CoTa2O6 (P42/mnm) | r²SCAN | cutoff MFP giving half of the total lattice thermal conductivity at 300 K by the BTE with the r2SCAN meta-GGA: 16.1 nm | four-phonon contribution to the total scattering rate of heat-carrying phonons at 300 K (BTE, r2SCAN): 13.0 %
shandite-type Ni3Sn2S2 (R-3m) | r²SCAN | signed spin polarisation of the current (majority +, minority −): 0.00 % | minimum plasma frequency over all directions: 2.29 eV | maximum directional plasma frequency ωp,max: 3.65 eV | bulk resistivity times mean free path, ρ0λ: 20.7 10⁻¹⁶ Ω m² | ρλ figure of merit along the optimum axis: 17.3 10⁻¹⁶ Ω m² | (ρλ)_max (worst axis): 34.7 10⁻¹⁶ Ω m²